DFT results

Mo (Im-3m), cleavage through a sheet of Be on Mo sites in the (100) plane, 2.52 Be per nm² or 1 per 4 primitive cells of the plane, neutral cell, cut between atomic planes 1.58 Å apart / r²SCAN+rVV10 on r²SCAN geometries (remark: not checked against measurements; r2SCAN probably overstates the clean faces' magnetism) / relaxed work of separation W$_{sep}$ (both surfaces combined): 6.83 J/m²
Mo3Al (Pm-3n), Nb migration by the vacancy mechanism, on Mo's site, paired with a vacancy of Mo / RPBE on r²SCAN geometries (remark: not checked against measurements) / solute–vacancy binding energy (positive = attractive): 0.15 eV